Formula & Symmetry & Method & Result \\
\hline
SnLa4Te3 & I4/mmm, tetragonal & r2SCAN+rVV10 & Bader volume averaged over La sites 24.9 Å^3; Bader volume averaged over Sn sites 45.3 Å^3; Bader volume averaged over Te sites 42.9 Å^3 \\
MoGe & P213, cubic & r²SCAN & Bader volume averaged over Mo sites 15.2 Å^3; Bader volume averaged over Ge sites 15.5 Å^3 \\
Rh3RuSc4 & I4/mmm, tetragonal & r²SCAN & Bader volume averaged over Sc sites 10.0 Å^3; Bader volume averaged over Ru sites 22.9 Å^3; Bader volume averaged over Rh sites 22.8 Å^3 \\
YCrSi2 & Cmcm & r²SCAN & Bader volume averaged over Y sites 15.4 Å^3; Bader volume averaged over Cr sites 13.6 Å^3; Bader volume averaged over Si sites 20.9 Å^3 \\